Pt₃Zn₃Ge₂ in Pm, #6 was studied in r2SCAN meta-GGA, where its density of states within about 0.4 eV of the Fermi level equals 0.307 states/eV per atom.

A neutral Al interstitial in SrCaZr2Al8 in Cm (36-atom cell) was studied in DFT (PBE), where its density of states within about 0.4 eV of the Fermi level equals 0.421 states/eV per atom.

Mg substituting for Zn in Ca2ZnGeSi2 in Pmm2 (1 in 4) was studied in DFT (PBE), where its density of states within about 0.4 eV of the Fermi level equals 0.344 states/eV per atom.

Within r2SCAN meta-GGA, W2C in P-31m is found to have a density of states within about 0.4 eV of the Fermi level of 0.538 states/eV per atom.

Within DFT (PBE), a neutral Ni vacancy in NiAsSe in P2₁3, #198 (24-atom supercell) is found to have a density of states within about 0.4 eV of the Fermi level of 0.443 states/eV per atom.

Within DFT (PBE), a La substitutional on Sr in Sr₂ZnBi₂ in Ibam, #72 (25% La substitution) (remark: doubtful) is found to have a density of states within about 0.4 eV of the Fermi level of 0.294 states/eV per atom.

Within DFT (PBEsol), Ga substituting for Si in LaNi2SnSi in I4mm (1 in 5) is found to have a density of states within about 0.4 eV of the Fermi level of 0.734 states/eV per atom.

face-centered cubic Ir was studied in WC, where its density of states within about 0.4 eV of the Fermi level equals 0.857 states/eV per atom.

A Sb substitutional on Pb (site 5 of 5) in Pt₂Pb₇Sn in Cm, #8 (14.3% Sb substitution) was studied in r2SCAN meta-GGA, where its density of states within about 0.4 eV of the Fermi level equals 0.471 states/eV per atom.

TlIn₃SbBi₃ in Amm2, #38 was studied in PW91, where its density of states within about 0.4 eV of the Fermi level equals 0.414 states/eV per atom.

A Cl substitutional on S (site 7 of 7) in Mo₂Ta₂S₇Se in P3m1, #156 (1/21 substitution) was studied in optB88-vdW (remark: doubtful), where its density of states within about 0.4 eV of the Fermi level equals 0.305 states/eV per atom.

Measurements on unstrained Fe (γ (fcc), Fm-3m) find an ordered moment of 0.7 μB (for Fe, approximate, metastable γ-Fe at low temperature). Within r2SCAN meta-GGA, Fe in R-3m (under +4.5% of biaxial strain in the (111) plane) is found to have a density of states within about 0.4 eV of the Fermi level of 0.677 states/eV per atom, a spin polarisation near the Fermi level of -65.22 % and a largest spin moment on one atom of 2.895 μB.

TiTa₂Al₉ in C2/m, #12 was studied in r2SCAN meta-GGA, where its density of states within about 0.4 eV of the Fermi level equals 0.249 states/eV per atom.

Hf₂CN in R-3m, #166 was studied in DFT (PBE), where its density of states within about 0.4 eV of the Fermi level equals 0.211 states/eV per atom.

A C substitutional on B in AlB2-type HfB₂ in P6/mmm, #191 (1/16 substitution) was studied in rSCAN, where its density of states within about 0.4 eV of the Fermi level equals 0.135 states/eV per atom.

A P substitutional on S (site 2 of 2) in BiNb₂SbS₄ in P-3m1, #164 (1/16 substitution) was studied in DFT (PBE) (remark: doubtful), where its density of states within about 0.4 eV of the Fermi level equals 0.306 states/eV per atom.